Simulation summary

According to r2SCAN+rVV10, hexagonal SrAgP [P-6m2, hexagonal] has a magnetic moment of 0.00 μ_B/atom.

According to r²SCAN, hexagonal TaMoS4 [P-6m2, hexagonal] has a ΔHf of -1.07 eV/atom.